Computed values

r²SCAN+rVV10 run on Pd3Se6S2 (space group R-3, No. 148) finished: formation energy from the elements = -0.25 eV per atom
DFT (PBEsol) run on ZrTiSi (space group I4/mmm), (110) surface finished: surface formation energy = 2.21 J m⁻²
GW (G₀W₀@r²SCAN) run on KYTe2 (space group R-3m, No. 166), start: r²SCAN finished: calculated E_gap = 2.64 eV
DFT (r2SCAN) run on CsBa11La4Au24Zn8 (space group P6/mmm, No. 191) finished: magnetization M = 0.00 μB/atom
DFT (r2SCAN) run on KIrPtGeAs (space group Imm2, No. 44) finished: formation energy from the elements = -0.49 eV per atom
r²SCAN+rVV10 run on Tl4HfS4 (space group P2_1/c, No. 14) finished: magnetization M = 0.00 μB/atom
hybrid DFT (HSE06) run on ScCo2Al (space group Fm-3m, No. 225) finished: calculated E_gap = 0.00 eV
vdW-DF3-opt2 run on PbSnSeS (space group Cm, No. 8) finished: formation energy from the elements = -0.52 eV per atom
DFT (r2SCAN) run on Sc2Zr3C5 (space group R-3m) finished: volume per atom = 13.0 Å^3/atom
r²SCAN+rVV10 run on ScGeTe3 (space group R-3), neutral Ge vacancy, Ge-rich finished: ΔEf = 1.95 eV
DFT (r2SCAN) run on CsCuHfSe2S (space group Cmcm, No. 63), elements: metals finished: formation energy of the most stable exchange antisite pair = 1.92 eV
DFT (PBEsol) run on Ti12NiAl6Si17 (space group Amm2) finished: formation energy from the elements = -0.61 eV per atom
RPBE run on SrLa2Y5NiBi6S2 (space group R3m, No. 160), (10-116) surface plane finished: RPBE adsorption energy of H = -0.14 eV
r²SCAN+rVV10 run on Mn4VS5 (space group I4/m, No. 87), neutral vacancy on the vanadium sublattice (v_V) finished: change in total supercell magnetisation on introducing a vacancy = 2.2 Bohr magnetons
r²SCAN+rVV10 run on rubidium zinc chloride (Rb2ZnCl4) (space group Pnma, No. 62) finished: formation energy from the elements = -1.99 eV per atom
r²SCAN+rVV10 run on LaPa3C4 (space group P4/mmm, No. 123), (0 0 1) surface plane finished: surface formation energy = 0.81 J m⁻²
DFT (r2SCAN) run on Sr4Cu(PO4)3 (space group I-42d, No. 122) finished: magnetization M = 0.00 μB/atom
r²SCAN+rVV10 run on HfGeS (space group P4/nmm, No. 129) finished: mass density = 9.11 g/cc, formation energy ΔEcp relative to the most competing phases = -63 meV/atom, E_coh per atom = 5.84 eV per atom, DOS at EF = 0.13 per eV per atom; vs experiment: density 9.09 g/cm³ (tetragonal, X-ray density)
DFT (r2SCAN) run on Ti3W2Si3C (space group P63/mcm) finished: volume per atom = 13.6 Å^3/atom
DFT (r2SCAN) run on SiNF (space group Pca2_1, No. 29) finished: mass density = 2.82 g/cc, formation energy ΔEcp relative to the most competing phases = -28 meV/atom, E_coh per atom = 5.63 eV per atom
r²SCAN+rVV10 run on thallium(I) tungstate (Tl2WO4) (space group C2/m, No. 12), (2 0 -1) surface plane finished: ionization potential (IP) = 5.72 eV
r²SCAN+rVV10 run on Cu6TeS2 (space group P1, No. 1) finished: mass density = 6.51 g/cc, E_coh per atom = 3.80 eV per atom
r²SCAN+rVV10 run on CaMgSeS (space group R3m, No. 160) finished: calculated E_gap = 2.93 eV
r²SCAN+U, at the ground state's structure run on Li2Ba2Mg2Al2GeSiN8 (space group P-4, No. 81) finished: estimated depth of the Ce³⁺ 5d level below the conduction band edge = 0.95 eV